Simulation summary

LaTiO3 [I4/mcm] by DFT-PBE => formation energy from the elements -3.19 eV atom⁻¹
anti-Ruddlesden-Popper Sr4Sb2O [I4/mmm] by LAK (remark: doubtful: it includes the strain energy of another functional's geometry) => formation energy from the elements -1.72 eV atom⁻¹
PdSe (palladium(II) selenide) [Fm-3m, No. 225] by DFT-PBEsol => formation energy from the elements -0.23 eV atom⁻¹
SnIn2 [Fm-3m] by DFT-PBE => formation energy from the elements 0.05 eV atom⁻¹
Zr4Mo2BN [P-3m1, No. 164] by RPBE (remark: doubtful: it includes the strain energy of another functional's geometry) => formation energy from the elements -0.26 eV atom⁻¹
Al3PAs2 [P3m1] by PET-OMAD-S+D3(BJ) (machine-learned potential) => formation energy from the elements -0.40 eV atom⁻¹
SbFeO3 [R3c, No. 161] by WC (remark: not the ground state; doubtful: it includes the strain energy of another functional's geometry) => formation energy from the elements -1.16 eV atom⁻¹
NbTi2MoC4 [Cmm2] by MACE-MPA-0 (machine-learned potential) => formation energy from the elements -0.22 eV atom⁻¹
Mo3ReS4Se4 [P-6m2] by DFT-r2SCAN (remark: doubtful: it includes the strain energy of another functional's geometry) => formation energy from the elements -0.68 eV atom⁻¹
PbZn5SeTe5 [P3m1, No. 156] by PET-MAD-S 1.6 (machine-learned potential) => formation energy from the elements -0.55 eV atom⁻¹
HfNb3Si4 [Pm] by PET-OMat-S (machine-learned potential) => formation energy from the elements -0.64 eV atom⁻¹
RbCuO [I4/mmm, No. 139], initial space group I-4m2 by DFT-PBE (remark: doubtful: it includes the strain energy of another functional's geometry) => formation energy from the elements -0.96 eV atom⁻¹
NaAgBr2 [P3m1, No. 156] by DFT-PBEsol => formation energy from the elements -1.02 eV atom⁻¹
Ru3Mo [Pmmm] by PET-MAD-S 1.6 (machine-learned potential) => formation energy from the elements 0.09 eV atom⁻¹
Zn5S2SeTe2 [R3m, No. 160] by MACE-MPA-0 (machine-learned potential) => formation energy from the elements -0.61 eV atom⁻¹
Al5InN6 [C2/m, No. 12] by PET-OMat-S (machine-learned potential) => formation energy from the elements -0.92 eV atom⁻¹
antiperovskite Sr3PbO [Pm-3m] by SevenNet-l3i5 (machine-learned potential) => formation energy from the elements -1.45 eV atom⁻¹
C15 CaAl2 by PET-OMat-S (machine-learned potential) => formation energy from the elements -0.33 eV atom⁻¹ [lab value: formation enthalpy = -100 kJ/mol]
Ta5V2C6Si [R3m, No. 160] by SCAN (remark: doubtful: it includes the strain energy of another functional's geometry) => formation energy from the elements -0.53 eV atom⁻¹
FePtCo [P3m1, No. 156] by PET-OMat-S (machine-learned potential) => formation energy from the elements -0.02 eV atom⁻¹
Mo3Si5C8 [P3m1] by DFT-r2SCAN => formation energy from the elements 0.10 eV atom⁻¹
ZnS2O5 [Pbcn, No. 60] by MACE-MPA-0 (machine-learned potential) (remark: doubtful: it relaxed to a cell whose proportions differ from the given one's by over 8%) => formation energy from the elements -1.32 eV atom⁻¹
ZrMoO5 [Pmn21] by TPSS (remark: doubtful: it includes the strain energy of another functional's geometry) => formation energy from the elements -2.46 eV atom⁻¹
AlHf2TaO8 [I-4, No. 82] by SCAN (remark: doubtful: it includes the strain energy of another functional's geometry) => formation energy from the elements -3.54 eV atom⁻¹